First-principles data

With r2SCAN+D3(BJ)-ATM, we obtain for K2Li2ZrSe4 (#21) an electron effective mass m* of 1.17 m₀. Calculations on MgAgO2 (#65) with HSE06 hybrid DFT yield a calculated Eg of 0.00 eV. With DFT (PBEsol), we obtain for MnPd2Sn (Fm-3m) a net magnetization of 1.03 Bohr magnetons per atom. When it is measured, the saturation moment per atom is 1.05 μB. Calculations on Ba2HfZrO6 (#225) (-1% biaxial strain in the (001) plane) with HSE06 hybrid DFT yield an average volume per atom of 14.3 Å³/atom. Calculations on rhombohedral tungsten disulfide (+1.5% biaxial strain in the (0001) plane) with rev-vdW-DF2 yield a calculated Eg of 0.86 eV. In experiments on unstrained WS2 (3R, R3m), the optical gap is 2.07 eV. With DFT (PBEsol), we obtain for B2 VRu a formation energy per atom of -0.22 eV/atom. With DFT (PBEsol), we obtain for Al2PAs (P-4m2) an average volume per atom of 21.7 Å³/atom. Calculations on CsAgPo (#129) (+3% biaxial strain in the (001) plane) with CAM-B3LYP+SOC yield a calculated Eg of 2.42 eV.